First-principles data

* CTi2O6 [C222]: DFT (r2SCAN) (remark: doubtful) electron effective mass 1.60 m_0
* ordered In0.5Al0.5BSb2 [Cm], -3% biaxial strain in the (001) plane: DFT (PBEsol) mean atomic volume 23.7 A^3/atom
* TlAlSe2 [I4/mcm]: GW (G0W0@PBE) calculated Eg (direct) 1.113 eV
* FePt4Co3 [P-4m2], +0.75% biaxial strain in the (001) plane: MACE-MPA-0 (machine-learned potential) mean atomic volume 13.8 A^3/atom
* delafossite copper aluminum oxide [R-3m]: DFT (r2SCAN) E_form -2.34 eV per atom
* ordered Cd0.5Zn0.5S [F-43m]: HSE06@PBE calculated energy band gap 2.28 eV
* ordered LuIn0.5Ga0.5O3 [R3]: DFT (PBEsol) E_form -2.65 eV per atom
* ordered In0.5Ga0.25Al0.25Sb [P3m1]: DFT (PBE) (remark: doubtful) electronic density of states near the Fermi level (within about 0.2 eV) 0.026 states/eV per atom